DFT results

Compound; System; Functional; Remark; net areal density of Mo atoms added per cycle at 100 °C [atoms/nm²]
thermal ALD of Mo on Mo(110) from MoOCl3, then HI, then H2; doses: 10 Pa for 2 s then 100 Pa for 10 s then 100 Pa for 10 s, with 5 s purges; a mean-field microkinetic model on RPBE//rev-vdW-DF2 (worse than guessing on published processes); "this model missed its lab check; saturation is unsure, as dense layers rebuild the surface; no growth of Mo; that may be false, as this functional puts deposition too far uphill"; 0.056